Computed values

CsF3LiNa (I4mm, #107) was studied in AM05, where its volume equals 16.0 Å³/atom.

InGa3Sb4 (Cm) was studied in r²SCAN, where its density equals 5.542 g/cm³, its mean distance to the nearest neighbour equals 2.672 Å, its lattice constant a equals 14.63 Å, its lattice constant b equals 4.407 Å, its lattice constant c equals 7.652 Å and its β of the conventional cell equals 99.94 °.

Within LDA, Au4Ba2GaIn2Zn (C222, #21) (+2% equibiaxial strain in (001)) is found to have a calculated band gap of 0.00 eV.

Ga2PoS4 (I4/m, #87) (+2.4% equibiaxial strain in (001)) was studied in PBEsol, where its energy relative to the unstrained cell equals 2.848 meV/atom and its mean in-plane stress, positive in tension equals 0.748 GPa.